Computed values

compound & case & method & remark & mean energy of the second-lowest Ti d level in the conduction band (above the valence band edge) [eV] & bottom of the second-lowest Ti d level in the conduction band (above the valence band edge) [eV] & top of the second-lowest Ti d level in the conduction band (above the valence band edge) [eV] & filling of the second-lowest Ti d level in the conduction band [%] & share on Ti of the second-lowest Ti d level in the conduction band [%] \\
\hline
R3m InGaZnO$_{4}$ with Ti substituted for 4% of the In atoms (4.9×10²⁰ cm⁻³) & crystal with Ga and Zn in separate layers, periodic array of neutral dopants, at the undoped r2SCAN lattice, no spin-orbit coupling & r2SCAN & not checked against measurements & 4.96 & 4.63 & 5.22 & 0.0 & 37 \\